evGW0@PBEsol predicts that B2SbAs in Cm (Cm order with 56% unlike pairs) has a computed E_gap of 1.17 eV.
PBE0+SOC predicts that cesium uranate (Cs2UO4) in I4/mmm, No. 139 (+2.25% biaxial strain in (001), no Poisson relaxation) has a computed E_gap of 3.78 eV.